According to HSE12s, hexagonal Ga$_{2}$Sc in P6/mmm has a density of states within about 0.2 eV of the Fermi level of 0.335 states/eV per atom and a mean Fermi velocity of 6.982 10⁵ m/s. According to PBEsol, tetragonal ordered RuGa$_{0.5}$Al$_{0.5}$ in P4/mmm has a density of states within about 0.2 eV of the Fermi level of 0.813 states/eV per atom, a mean Fermi velocity of 4.546 10⁵ m/s, a shear modulus (Hill average) of 111.6 GPa, a Young's modulus (Hill average) of 287.2 GPa, an elastic constant C11 of 337.9 GPa and an elastic constant C12 of 167.6 GPa. At the r2SCAN level, trigonal Au$_{2}$Pt$_{3}$ in P$\bar{3}$m1 (+3% biaxial strain in the (11-20) plane, other dimensions held) shows a density of states within about 0.2 eV of the Fermi level of 0.909 states/eV per atom, an energy relative to the unstrained cell of 37.70 meV/atom and a mean in-plane stress, positive in tension of 11.45 GPa. At the rev-vdW-DF2 level, tetragonal BiO$_{2}$Y$_{2}$ in I4/mmm shows a density of states within about 0.2 eV of the Fermi level of 0.119 states/eV per atom. At the PBEsol level, CrAu5 in Cmmm (on the lattice of WAu5) shows a density of states within about 0.2 eV of the Fermi level of 0.401 states/eV per atom, a spin polarisation near the Fermi level of 3.38 % and a largest spin moment on one atom of 3.646 μB. At the LDA level, orthorhombic RuW in Cmmm shows a density of states within about 0.2 eV of the Fermi level of 0.486 states/eV per atom and a mean Fermi velocity of 4.821 10⁵ m/s. At the r2SCAN+D3(BJ) level, CdI2-type Te$_{2}$Ti (+1.5% shear strain between [1-100] and [11-20]) shows a density of states within about 0.2 eV of the Fermi level of 0.426 states/eV per atom, a mean Fermi velocity of 4.000 10⁵ m/s, an energy relative to the unstrained cell of 0.568 meV/atom and a shear stress of 0.462 GPa. At the HSE12 level, hexagonal MgTi in P$\bar{6}$m2 shows a density of states within about 0.2 eV of the Fermi level of 0.383 states/eV per atom. According to r2SCAN, trigonal Nb$_{3}$P$_{4}$V in P3m1 (on the lattice of Hf3VP4) has a density of states within about 0.2 eV of the Fermi level of 0.887 states/eV per atom. At the r2SCAN level, tetragonal AuPt$_{2}$Sc$_{3}$ in P4/mmm shows a density of states within about 0.2 eV of the Fermi level of 0.564 states/eV per atom. At the r2SCAN level, tetragonal Pb$_{2}$Si in I$\bar{4}$m2 shows a density of states within about 0.2 eV of the Fermi level of 0.220 states/eV per atom. At the TPSS level, tetragonal AuCa$_{2}$In in P4/mmm shows a density of states within about 0.2 eV of the Fermi level of 0.591 states/eV per atom. At the PBEsol level, Mg3Er in Fm-3m shows a density of states within about 0.2 eV of the Fermi level of 2.037 states/eV per atom, a mean Fermi velocity of 1.455 10⁵ m/s, a spin polarisation near the Fermi level of -80.21 % and a largest spin moment on one atom of 2.464 μB. According to rev-vdW-DF2, ZrTaW8 in P-1 has a density of states within about 0.2 eV of the Fermi level of 0.458 states/eV per atom. According to PBEsol, tetragonal CaPdNiP₂ in I4̄m2 ([001] axis strained uniaxially by +3.6%) has a density of states within about 0.2 eV of the Fermi level of 0.476 states/eV per atom, an energy relative to the unstrained cell of 9.975 meV/atom and a uniaxial stress, positive in tension of 5.616 GPa. At the optB86b-vdW level, Fe2Ga2S5 in P-3m1 (+1.2% uniaxial strain along [11-20]) (remark: not the ground state) shows a density of states within about 0.2 eV of the Fermi level of 0.890 states/eV per atom, a spin polarisation near the Fermi level of -65.48 % and a largest spin moment on one atom of 3.243 μB. According to HSE06, orthorhombic B$_{4}$Ta$_{3}$ in Immm has a density of states within about 0.2 eV of the Fermi level of 0.229 states/eV per atom. According to PBEsol, tetragonal BIn$_{2}$LaRu$_{2}$ in P4/mmm has a density of states within about 0.2 eV of the Fermi level of 0.354 states/eV per atom, a shear modulus (Hill average) of 86.50 GPa, a Young's modulus (Hill average) of 214.2 GPa, an elastic constant C11 of 298.4 GPa, an elastic constant C12 of 75.68 GPa and an elastic constant C13 of 69.60 GPa. According to r2SCAN+D4, anti-ThCr2Si2-type BiLa$_{2}$O$_{2}$ (+2.25% shear strain between [001] and [100]) has a density of states within about 0.2 eV of the Fermi level of 0.153 states/eV per atom. According to LAK, orthorhombic ordered Zr$_{0.25}$Hf$_{0.75}$C in Cmmm has a density of states within about 0.2 eV of the Fermi level of 0.112 states/eV per atom. At the v2-sregTM level, monoclinic C$_{3}$Ge$_{5}$ in Cm (+2% biaxial strain in the (001) plane, other dimensions held) shows a density of states within about 0.2 eV of the Fermi level of 0.093 states/eV per atom. At the rev-vdW-DF2 level, tetragonal Ba$_{2}$IrNZn in P4/mmm shows a density of states within about 0.2 eV of the Fermi level of 0.482 states/eV per atom. According to LDA, TiSSe in P3m1 has a density of states within about 0.2 eV of the Fermi level of 0.288 states/eV per atom. According to HSE06, tetragonal AuPt in P4/nmm has a density of states within about 0.2 eV of the Fermi level of 0.530 states/eV per atom and a mean Fermi velocity of 6.755 10⁵ m/s.